Calculated properties

| formula | symmetry | system | theory | remark | result | observed |
|---|---|---|---|---|---|---|
| BaZnO2 | Pna21, orthorhombic | (100) slab, t_film = 12.6 Å | DFT-PBEsol | - | theoretical direct band gap 1.813 eV | - |
| Ba6PtS5 | C2/m, monoclinic | (010) slab, t_film = 20.1 Å | HSE12s+SOC | - | theoretical direct band gap 2.560 eV | - |
| Cu2CdGeS3Se | Cm, monoclinic | - | HSE03 | - | theoretical direct band gap 1.270 eV; reciprocal of the direction-averaged inverse hole effective mass 0.436 m0 | - |
| Pt2STe3 | C2/m | sheet, 1 layer | HSE06+D3(BJ) | - | theoretical direct band gap 1.017 eV | - |
| Cs2N3Br | P4/mbm, tetragonal | (100) slab, t_film = 6.3 Å | DFT-HSE06 | - | theoretical direct band gap 4.796 eV | - |
| CdTe | Pnma, orthorhombic | (100) slab, t_film = 14.1 Å | DFT-HSE06 | - | theoretical direct band gap 1.420 eV | bulk CdTe (β, F-43m): band gap 1.44 eV (300 K) |
| CdZn4S2Te3 | R3m | (11-20) surface, 8.3 Å film | DFT-HSE06 | - | theoretical direct band gap 2.575 eV | - |
| ordered In0.2Ga0.8As0.8Sb0.2 | Cm, monoclinic | (010) slab, t_film = 8.2 Å | HISS | - | theoretical direct band gap 1.954 eV | - |
| SrAg2Te2 | P-3m1, trigonal | (11-20) slab, t_film = 11.6 Å | r²SCAN+rVV10 | - | theoretical direct band gap 1.583 eV | - |
| orthorhombic BeSiN2 | Pna21, orthorhombic | (010) slab, t_film = 14.4 Å | DFT-HSE06 | - | theoretical direct band gap 5.043 eV | - |
| Ag2TeI6 | P-31m, trigonal | isolated sheet, 4L | HSE06+D3 | - | theoretical direct band gap 2.216 eV | - |
| ordered Hg0.2Zn0.8S0.2Te0.8 | R3m, rhombohedral | (11-20) slab, t_film = 4.3 Å | DFT-PBEsol | - | theoretical direct band gap 2.171 eV | - |
| CsAcS2 | R-3m, rhombohedral | (11-20) slab, t_film = 8.9 Å | r²SCAN+rVV10 | - | theoretical direct band gap 2.822 eV | - |
| MgCd2SSe2 | P3m1 | (11-20) surface, 7.8 Å film | DFT-HSE06 | - | theoretical direct band gap 2.409 eV | - |
| Bi2Sb4Se3Te6 | Cm, monoclinic | isolated sheet, 2L | PBEsol+D3(BJ) | - | theoretical direct band gap 0.519 eV | - |
| BaScAuTe3 | Cmcm, orthorhombic | (110) slab, t_film = 12.5 Å | DFT-HSE06 | doubtful: the cells may differ in a second way, such as a distortion that only some of them made, so their differences needn't come from the stated change | theoretical direct band gap 1.640 eV | - |